Calculated properties

Within r²SCAN+rVV10, LuInI6 (#5) is found to have a volume of 40.1 Å³ per atom.
Within r²SCAN, Ni7Au2 (#162) is found to have a volume of 12.3 Å³ per atom.